Within r2SCAN+rVV10, the etch step *Ru + *F → RuF(g) (the Ru is an adatom, and takes F from the terrace) on (0001) surface of ruthenium carrying 1.0 F per nm² on the terrace (1.01 nm² cell) (remark: the open-shell product is less sure) is found to have a zero-point correction to the reaction energy (to the separated products) of -0.04 eV.
the aqueous cleavage of the Si-O bond of Si(OH)F2-OH by acid hydrolysis with H3O⁺ (3 further explicit waters, etchant at 1 mol/L, associative path) was studied in r2SCAN-D4/SMD//B3LYP-D4 (remark: this method missed its lab check; probably too high, as the hydronium must stay beside the bond), where its Gibbs energy of the product complex relative to the separated reactants (25 °C) equals 25.2 kJ/mol.
The mean line of the regular Si atoms inside the amorphous Si3N4 in a stack of Si<sub>3</sub>N<sub>4</sub> film on the Si(001) substrate was studied in PBEsol ΔSCF on HSE06 geometries (remark: one small model of the interface; the frozen core made Si's shifts 12% too large in test molecules; includes this model's interface dipole), where its core-level Si 2p binding-energy shift (relative to the mean line inside the Si) equals 2.37 eV.
Within transition-state theory on rev-vdW-DF2//r2SCAN+rVV10, the reaction [CHO2]* + MoCl5 → Cl* + [CHO2]MoCl4 at a full inhibitor layer of HCOOH (bound by HCOOH + OH* → CHO2* + H2O; 4.1 per nm²), less one molecule per cell, on amorphous SiO2 with 4.1 OH per nm² (1.45 nm² cell, gas at 10 Pa) (remark: not checked against measurements; a higher saddle may lie on the way; an unconfirmed saddle; one patch of a glass that a learned potential made; the slab has a lower form; with estimated vibrations) is found to have a Arrhenius activation energy of the reaction from the adsorbed state (400 °C) of 1.18 eV, a log10 of the rate constant of the reaction from the adsorbed state in s⁻¹ (400 °C) of 3.8, a log10 of the reverse rate constant in s⁻¹ (400 °C) of 8.7 and a log10 of the reaction probability per collision (400 °C) of -8.3.
Within r2SCAN-D4//ωB97X-D3(BJ), the gas-phase ion-pair formation e⁻ + Me2C=CH2 → CH3CCH2⁺ + CH3⁻ + e⁻ (parent molecule: isobutene) (remark: not checked against measurements) is found to have a thermochemical threshold energy at 0 K of 11.48 eV.
Within CCSD(T)//ωB97X-D3(BJ), gaseous IrF2Cl2 (name: dichlorodifluoroiridium) (remark: not checked against measurements; a ground state's spin is unsure) is found to have an adiabatic ionization energy of 10.68 eV.
a single Pd atom on unsupported pristine trigonal-prismatic (1H) monolayer MoS<sub>2</sub> at 2% equibiaxial tensile strain was studied in r2SCAN+rVV10 (remark: this method missed its lab check), where its binding energy (at its deepest site, against the free atom, positive if bound) equals 2.77 eV, its energy relative to the free atom (at the transition state for passing through) equals 1.44 eV, its energy relative to bulk Pd (at its deepest site) equals 1.67 eV and its energy relative to bulk Pd (at the transition state for passing through) equals 5.87 eV.
Within r2SCAN, an O atom (neighbours Zn at 1.99 Å (which has 4 O), Zn at 2.02 Å (4 O), Zn at 2.07 Å (4 O), In at 2.25 Å (5 O); 3.0 Å from the defect) at an O vacancy (charge +1; the missing O was bonded to 2 In and 1 Zn; nearest metals Zn at 1.7 Å, In at 1.8 Å, In at 2.3 Å, In at 3.3 Å and Zn at 3.6 Å) in amorphous In-Zn mixed oxide with a molar In-to-Zn ratio of 1:2 (remark: not checked against measurements; a learned potential made the glass; this form is never the stable one in HSE06) is found to have an isotropic ¹⁷O hyperfine coupling of -38.4 MHz, a principal ¹⁷O hyperfine value (smallest in size) of -23.6 MHz, a principal ¹⁷O hyperfine value (middle in size) of -23.8 MHz and a principal ¹⁷O hyperfine value (largest in size) of -67.9 MHz.
the surface dissociation step SiHCl* + * → SiH* + Cl* on Co/Si-terminated CoSi(100) was studied in optB88-vdW//rev-vdW-DF2 (remark: not checked against measurements), where its reaction energy (each species adsorbed separately) equals 0.16 eV.
Within LC-ωPBE-D3(BJ)/SMD//B3LYP-D4, the aqueous cleavage of the Si-O bond of Si(OH)3-OB(OH)3⁻ (a cluster model of borosilicate glass) by HF (3 further explicit waters, etchant at 1 mol/L, associative path) (remark: this method missed its lab check) is found to have a Gibbs energy barrier at 25 °C (largest rise from the reactants or any minimum reached first) of 61.0 kJ/mol and a log10 of the Eyring rate per bond in s⁻¹ (25 °C, 1 mol/L of etchant) of 2.1.
Within ωB97M-V with measured sublimation enthalpies, the reaction MoBr4(g) + 1/2 Si2H6(g) → Mo(s) + SiBr4(g) + 3/2 H2(g) (remark: this method missed its lab check) is found to have a reaction enthalpy at 298 K of -3.37 eV.
Within transition-state theory on optB88-vdW//r2SCAN+rVV10, the reaction HfCp(NMe2)3 → C11H22HfN3* + H* (by C-H scission; HfCp(NMe2)3 = (cyclopentadienyl)tris(dimethylamido)hafnium) at a full inhibitor layer of bis(dimethylamino)dimethylsilane (bound by SiMe2(NMe2)2 → SiC4H12N* + C2H6N*; 1.3 per nm²), less one molecule per cell, on W (110), bare (1.48 nm² cell, gas at 10 Pa) (remark: not checked against measurements; an unconfirmed saddle; with estimated vibrations) is found to have a Arrhenius activation energy of the reaction from the adsorbed state (250 °C) of 0.49 eV, a log10 of the rate constant of the reaction from the adsorbed state in s⁻¹ (250 °C) of 8.4, a log10 of the reverse rate constant in s⁻¹ (250 °C) of 5.5 and a log10 of the reaction probability per collision (250 °C) of 0.0.